Mn3RhB in P4mm, no spin
functional: GGA-PBE
density: 8.33 g/cm³
cohesive energy: 4.59 eV/atom
states at Fermi level: 1.15 per eV per atom

MnCuAs in #129
functional: r²SCAN
density: 6.50 g/cm³
energy above competing phases: 89 meV/atom
cohesive energy: 3.54 eV/atom

KAgF4 in #140
functional: r²SCAN
density: 3.75 g/cm³
cohesive energy: 3.13 eV/atom
experiment: density 3.81 g/cm³ (KBrF4 type, powder, X-ray density)

As in #139
functional: GGA-PBE
density: 5.57 g/cm³
energy above competing phases: 111 meV/atom
cohesive energy: 2.86 eV/atom
states at Fermi level: 0.43 per eV per atom
experiment: As (R-3m): cohesive energy 2.96 eV per atom; As (gray arsenic (α), R-3m): density 5.73 g/cm³

TiAsTe in Immm
functional: r²SCAN
density: 6.83 g/cm³
energy above competing phases: 14 meV/atom
cohesive energy: 4.03 eV/atom
states at Fermi level: 0.12 per eV per atom

Mg2(OH)3Cl in R-3m
functional: GGA-PBE
density: 2.20 g/cm³
energy above competing phases: -49 meV/atom
cohesive energy: 4.09 eV/atom

ZrTa2B4 in Immm
functional: GGA-PBE
density: 10.83 g/cm³
energy above competing phases: 22 meV/atom
cohesive energy: 7.67 eV/atom
states at Fermi level: 0.15 per eV per atom

MgAl2 in I41/amd
functional: r²SCAN
density: 2.43 g/cm³
energy above competing phases: 35 meV/atom
cohesive energy: 2.94 eV/atom
states at Fermi level: 0.39 per eV per atom